Simulation summary

| crystal | space group | case | theory | surface energy [J m-2] |
|---|---|---|---|---|
| KSiAs | P63mc | (11-20) surface | r2SCAN+rVV10 | 0.6 |